Calculated properties

| Crystal | Space group | Method | Remark | ΔE$_{f}$ [eV atom⁻¹] |
|---|---|---|---|---|
| tetragonal ZrGeO$_{4}$ | P$\bar{4}$m2, #115 | DFT-PBEsol | - | -2.42 |
| monoclinic PdCu$_{6}$Al$_{7}$ | P2/m, #10 | vdW-DF | doubtful: it includes the strain energy of another functional's geometry | -0.22 |
| hexagonal Sc$_{6}$FeAl$_{2}$ | P$\bar{6}$2m, #189 | MACE-MPA-0 (machine-learned potential) | - | -0.26 |
| tetragonal TaTiNi$_{2}$ | P4/mmm, #123 | RPA@r2SCAN | - | -0.18 |
| HfSbTe4 | C2/m | vdW-DF2 | - | -0.39 |
| orthorhombic TiCoGe | Pnma, #62 | DFT (r2SCAN) | - | -0.58 |
| orthorhombic VW$_{3}$ | Immm, #71 | DFT (r2SCAN) | - | -0.09 |
| orthorhombic Sn$_{5}$Mg$_{2}$Se$_{3}$Te$_{4}$ | Imm2, #44 | vdW-DF2 | doubtful: it includes the strain energy of another functional's geometry | -0.42 |
| tetragonal SrSc$_{2}$ZrO$_{6}$ | P4/mmm, #123 | DFT-PBEsol | - | -2.98 |
| rhombohedral BaGa$_{2}$B$_{2}$Se$_{7}$ | R32, #155 | TM | - | -0.45 |
| tetragonal V$_{7}$Ru | I4/mmm, #139 | MACE-MPA-0 (machine-learned potential) | - | -0.18 |
| tetragonal CaCo$_{2}$Ga$_{2}$ | I4/mmm, #139 | PET-OMat-S (machine-learned potential) | - | -0.26 |
| orthorhombic Cs$_{3}$NaPd$_{2}$H$_{4}$ | Amm2, #38 | DFT (r2SCAN) | - | -0.25 |
| rhombohedral Hg$_{2}$Cd$_{3}$Se$_{5}$ | R3m, #160 | SCAN+rVV10 | doubtful: it includes the strain energy of another functional's geometry | -0.47 |
| monoclinic In$_{4}$GaSb$_{2}$As$_{3}$ | Cm, #8 | SCAN+rVV10 | doubtful: it includes the strain energy of another functional's geometry | -0.23 |
| monoclinic MgZnIn | C2/m, #12 | PET-OMAD-S (machine-learned potential) | - | -0.07 |
| orthorhombic CrRu$_{5}$ | Cmmm, #65 | MACE-MPA-0 (machine-learned potential) | - | 0.10 |
| monoclinic Pb$_{2}$Ge$_{3}$HgTe$_{6}$ | C2/m, #12 | PET-OMAD-S (machine-learned potential) | - | -0.16 |
| orthorhombic MgCdCo$_{2}$O$_{4}$ | Cmmm, #65 | DFT (LDA) | doubtful: it includes the strain energy of another functional's geometry | -1.33 |
| rhombohedral TiSn$_{3}$S$_{7}$Se | R3m, #160 | DFT-PBEsol | - | -0.59 |
| Ca3LuNP2 | Immm | DFT-PBEsol | - | -1.29 |
| rhombohedral Cd$_{4}$SnS$_{5}$ | R$\bar{3}$m, #166 | DFT-PBEsol | - | -0.52 |
| cubic MnAu$_{3}$ | Pm$\bar{3}$m, #221 | SCAN+rVV10 | not the ground state | -0.22 |
| WTaSiGe3 | C2 | optB86b-vdW | doubtful: it includes the strain energy of another functional's geometry | -0.05 |
| Ti2SSe3 | Pmm2 | hybrid DFT (HSE06) | doubtful: it includes the strain energy of another functional's geometry | -1.18 |
| TlRbLa₂O₄ | P6̄m2 | optB88-vdW | - | -2.78 |
| hexagonal In$_{3}$AlB$_{8}$ | P6/mmm, #191 | PET-MAD-S 1.6 (machine-learned potential) | - | 0.30 |
| BAl4P4As | I-4 | r2SCAN+D3(BJ) | doubtful: it includes the strain energy of another functional's geometry | -0.55 |
| trigonal Ga$_{4}$B$_{2}$P$_{5}$Sb | P3m1, #156 | hybrid DFT (HSE06) | doubtful: it includes the strain energy of another functional's geometry | -0.12 |
| hexagonal FeCoGa | P6$_{3}$/mmc, #194 | RPA@PBEsol | doubtful: it includes the strain energy of another functional's geometry | -0.11 |
| trigonal SrEu$_{2}$Al$_{6}$Ge$_{6}$ | P$\bar{3}$1m, #162 | DFT (r2SCAN) | doubtful: it includes the strain energy of another functional's geometry | -0.50 |
| rhombohedral Mg$_{3}$Ga$_{2}$O$_{6}$ | R3m, #160 | DFT (r2SCAN) | - | -2.52 |